Formula	Space group	Case	Method	Remark	Result
LuHOSe	P2_1/m	(010) face, 7.8 Å thin film	AM05	-	electron affinity 2.07 eV
AuMg7	Fm-3m	-	hybrid DFT (HSE06)	doubtful	density of states within about 0.4 eV of the Fermi level 0.441 states/eV per atom
PbCuYbSe3	Cmcm	substitutional silver impurity at the copper site, 1/6 substitution	hybrid DFT (HSE06)	-	density of states within about 0.4 eV of the Fermi level 0.556 states/eV per atom
AgSeO3	-	neutral vacancy on the selenium sublattice in a sheet, 20 atoms per supercell	hybrid DFT (HSE06)	-	density of states within about 0.4 eV of the Fermi level 0.071 states/eV per atom